Simulation summary

Formula	Symmetry	Case	Theory	Density of states within about 0.2 eV of the Fermi level [states/eV per atom]	Spin polarisation near the Fermi level [%]	Largest spin moment on one atom [μB]
tetragonal CoPt₂Cu	I4/mmm, tetragonal	(100) facet, 7.6 Å film	v2-sregTM	0.756	-28.59	2.117